At the r2SCAN+rVV10 shifted to the HSE06 gap level, C22H15NOS (P-1, triclinic) shows a refractive index extrapolated to infinite wavelength of 2.01, an electronic dielectric constant of 4.05, a n at 589 nm of 2.22, a long-wavelength refractive-index anisotropy of 0.669, an optical birefringence at 589 nm of 1.031 and a direct absorption edge (α = 1 μm⁻¹) of 2.71 eV.

At the r²SCAN level, AgSnTeS4 (Imma, orthorhombic) shows a resistivity–mean free path product along the worst axis of 62.0 ×10⁻¹⁶ Ω m².